Simulation summary

| Compound | Symmetry | System | Method | Remark | Result |
|---|---|---|---|---|---|
| NaZnAs | P4/nmm | +0.75% biaxial strain in the (001) plane | DFT-PBE | - | frequency of the lowest Γ-point optical mode (negative values denote imaginary frequencies) 52.88 cm-1 |
| cubic ReO3 | - | - | PET-OMat-S (machine-learned potential) | - | frequency of the lowest Γ-point optical mode (negative values denote imaginary frequencies) 351.5 cm-1 |
| InAlSb2 (indium aluminum antimonide) | #115 | -0.75% biaxial strain in the (001) plane | DFT-PBE | doubtful | frequency of the lowest Γ-point optical mode (negative values denote imaginary frequencies) 34.62 cm-1 |
| Fe-Co-Ni compound FeCoNi | #107 | - | MACE-MPA-0 (machine-learned potential) | - | frequency of the lowest Γ-point optical mode (negative values denote imaginary frequencies) 133.9 cm-1 |
| Rh-Co-Cu-Al compound Rh2Co3Cu3Al8 | #25 | - | PET-OMat-S (machine-learned potential) | - | frequency of the lowest Γ-point optical mode (negative values denote imaginary frequencies) 90.93 cm-1 |
| InGa5As6 (indium gallium arsenide) | #156 | -1% uniaxial strain along [0001] | DFT-PBEsol | - | frequency of the lowest Γ-point optical mode (negative values denote imaginary frequencies) 32.90 cm-1 |
| K4Cl3Br | #166 | - | DFT-PBEsol | - | frequency of the lowest Γ-point optical mode (negative values denote imaginary frequencies) 51.02 cm-1; mean electronic dielectric constant ε∞ 2.448 |
| PdNi3Si2 | P-3m1 | - | PET-OMat-S (machine-learned potential) | - | frequency of the lowest Γ-point optical mode (negative values denote imaginary frequencies) 118.7 cm-1 |
| HfSiC2 | #156 | -1.5% biaxial strain in the (11-20) plane | DFT-r2SCAN | - | frequency of the lowest Γ-point optical mode (negative values denote imaginary frequencies) 30.86 cm-1 |
| CuPt-ordered InGaSb2 | #160 | at 1 GPa | DFT-PBEsol | - | frequency of the lowest Γ-point optical mode (negative values denote imaginary frequencies) 31.86 cm-1 |
| Sr2HfSnO6 | C2/m | - | MACE-MPA-0 (machine-learned potential) | - | frequency of the lowest Γ-point optical mode (negative values denote imaginary frequencies) 74.14 cm-1 |
| osbornite (TiN) | - | +2% biaxial strain in the (001) plane | PET-MAD-S 1.6 (machine-learned potential) | - | frequency of the lowest Γ-point optical mode (negative values denote imaginary frequencies) 480.9 cm-1 |
| PbFI | - | nanosheet | vdW-DF-cx | - | frequency of the lowest Γ-point optical mode (negative values denote imaginary frequencies) 42.71 cm-1 |
| wurtzite AlN | - | - | DFT-PBEsol | - | frequency of the lowest Γ-point optical mode (negative values denote imaginary frequencies) 235.5 cm-1 |
| TlGaP2 | R3m | on the lattice of TlInP2 | DFT-PBEsol | - | frequency of the lowest Γ-point optical mode (negative values denote imaginary frequencies) 55.71 cm-1 |
| ZrTi2N3 (zirconium titanium nitride) | #139 | +2% biaxial strain in the (001) plane | PET-MAD-S 1.6 (machine-learned potential) | - | frequency of the lowest Γ-point optical mode (negative values denote imaginary frequencies) 160.5 cm-1 |